DFT results

Ba2SrTi3O9 in Cmmm, no. 65, biaxially strained by +1% in the (001) plane; rigid-ion Morse (force field); E(ε) − E(0) 1.674 meV per atom; average in-plane stress (tensile positive) 2.105 GPa
ordered Ta0.375Nb0.625N in P3m1, no. 156, biaxially strained by -1.6% in the (0001) plane; MACE-MPA-0 (machine-learned potential); E(ε) − E(0) 14.03 meV per atom; average in-plane stress (tensile positive) -13.12 GPa
ScYAl2O6 in P-3m1, no. 164, biaxially strained by +0.8% in the (11-20) plane; SevenNet-l3i5 (machine-learned potential); E(ε) − E(0) 1.230 meV per atom; average in-plane stress (tensile positive) 2.181 GPa
LiInO2 in I41/amd, +1.2% biaxial strain in the (001) plane; PET-OMAD-S (machine-learned potential); E(ε) − E(0) 2.235 meV per atom; average in-plane stress (tensile positive) 2.613 GPa
ordered Hf0.5Zr0.5O2 in I4_1/a, no. 88, -2.4% uniaxial strain parallel to [001]; PBEsol; E(ε) − E(0) 6.973 meV per atom; tension-positive uniaxial stress -8.389 GPa
Sn2Si3C4Ge in Cm, no. 8, biaxially strained by +3% in the (001) plane; PBEsol; E(ε) − E(0) 18.97 meV per atom; average in-plane stress (tensile positive) 7.267 GPa
zirconium monosilicide in P6_3/mmc, no. 194, biaxially strained by -1.6% in the (0001) plane; PET-OMat-S (machine-learned potential); E(ε) − E(0) 4.725 meV per atom; average in-plane stress (tensile positive) -2.181 GPa
RbCd4As3 in R-3m, no. 166, +2% biaxial strain parallel to (0001), zero out-of-plane strain; PET-OMat-S (machine-learned potential); E(ε) − E(0) 6.065 meV per atom; average in-plane stress (tensile positive) 1.638 GPa
Mg4SSeTe2 in P-42m, no. 111, biaxially strained by -1% in the (001) plane; MACE-MPA-0 (machine-learned potential); E(ε) − E(0) 0.879 meV per atom; average in-plane stress (tensile positive) -0.482 GPa
L10 NiFe in P4/mmm, +1.5% uniaxial strain along [001]; PET-OMat-S (machine-learned potential); E(ε) − E(0) 1.355 meV per atom; tension-positive uniaxial stress 2.614 GPa
orthorhombic perovskite barium titanium oxide, biaxially strained by -1.2% in the (100) plane; revPBE; E(ε) − E(0) 1.387 meV per atom; average in-plane stress (tensile positive) -1.288 GPa
GeSi7 in Amm2, +0.5% biaxial strain in the (100) plane; PET-MAD-S 1.6 (machine-learned potential); E(ε) − E(0) 0.604 meV per atom; average in-plane stress (tensile positive) 0.925 GPa